Relaxed structures from a DFT study of the aqueous cleavage of the Si-N bond of Si(NH2)2(OH)-NH2 (a cluster model of silicon nitride) by acid hydrolysis with H3O⁺; 3 further explicit waters

They can include metastable forms and fragments. Learned potentials proposed many of the starting structures.

An intermediate (16 H, 3 N, 5 O and 1 Si atoms, charge +1, singlet), relaxed in B3LYP-D4 in a continuum of water:
25
pbc="F F F"
N -0.608 1.43 -0.639
Si -0.23 -0.417 -1.145
N 0.141 -2.282 -1.678
O 1.361 -0.315 -0.719
N -1.401 -0.985 0.008
O -0.09 -0.984 2.526
O -0.653 0.009 -2.702
O 2.444 1.757 0.677
O 0.199 1.708 2.233
H -0.014 2.087 -1.154
H -0.459 1.622 0.365
H 0.438 -2.847 -0.875
H -0.66 -2.767 -2.098
H 1.706 1.863 1.326
H -1.785 -1.923 -0.094
H -2.151 -0.356 0.292
H 0.907 -2.336 -2.358
H -0.564 -1.075 1.656
H -0.719 -1.302 3.191
H 2.488 2.602 0.205
H -0.603 -0.655 -3.404
H 0.083 0.757 2.488
H 1.73 0.485 -0.27
H -1.575 1.694 -0.857
H 0.013 2.23 3.028

An intermediate (16 H, 3 N, 5 O and 1 Si atoms, charge +1, singlet), relaxed in B3LYP-D4 in a continuum of water:
25
pbc="F F F"
N -0.931 1.15 0.754
Si -0.381 -0.485 1.041
N -2.225 -1.142 0.621
O -0.601 -1.21 2.539
N 0.196 -1.461 -0.293
O 0.33 2.088 -1.563
O 1.261 0.154 1.419
O 2.381 1.639 -0.187
O -0.053 -0.293 -2.843
H -1.932 1.337 0.734
H -0.482 1.864 1.327
H -2.538 -0.889 -0.322
H -2.295 -2.163 0.688
H 0.105 -1.057 3.182
H 0.034 -0.727 -1.947
H 1.199 -1.646 -0.308
H 0.243 1.324 -2.188
H 1.602 1.872 -0.86
H -0.294 -2.331 -0.5
H -0.25 1.808 -0.797
H -2.919 -0.767 1.274
H 3.06 1.146 -0.678
H 1.918 0.955 0.543
H 1.898 -0.504 1.735
H 0.672 -0.66 -3.372
